Calculated properties

| Compound | System | Functional | Remark | Result |
|---|---|---|---|---|
| bare Si(100), with buckled dimers (p(2×2)) versus amorphous SiO2 with 4.1 OH per nm² | initial uptake of PCl3 with no inhibitor, precursor at 10 Pa | transition-state theory on rev-vdW-DF2//r2SCAN+rVV10 (no better than guessing on published processes) | this method missed its lab check on sticking probabilities; first steps on ideal surfaces, not a film's selectivity; one patch of a glass that a learned potential made; the slab has a lower form; this approach missed its lab check on selectivity; uptake on bare Si may be too high | log10 S at 400 °C (S being the uptake rate on bare Si divided by that on SiO2) 9.8; log10 S at 500 °C (S being the uptake rate on bare Si divided by that on SiO2) 9.0; log10 S at 600 °C (S being the uptake rate on bare Si divided by that on SiO2) 8.1 |
| surface reaction SiCH3* + H* → CH4* + Si* on the Si-terminated NiSi2(111) surface | - | optB88-vdW//rev-vdW-DF2 | the same calculation in rev-vdW-DF2 missed its lab check | barrier height from the separately adsorbed reactants 1.92 eV |